Simulation summary

crystal, space group, system, functional, remark, Voronoi spin population of the atom [electrons]
hafnium zirconate (HfZrO₄), Pc, "Hf-site W neighboring O-site C, polar orthorhombic phase, Hf and Zr in alternate (001) planes, charge +1, spin 1/2, on the O site with 2 Hf and 1 Zr at a mean 2.11 Å, about C1 symmetry, nucleus: W with 1 C at 1.85 Å and 6 O at 1.99 to 2.28 Å, part of the defect, 1.85 Å from the atom with the most spin", r2SCAN on HSE06 geometries, this charge is never the stable one, 0.171
2H-aluminium nitride, -, "Al-site Si neighboring Al-site Mg, charge +1, spin 1/2, about C1 symmetry, nucleus: Al with 4 N at 1.86 to 1.91 Å, 1.9 Å from the atom with the most spin", r2SCAN on HSE06 geometries, -, -0.003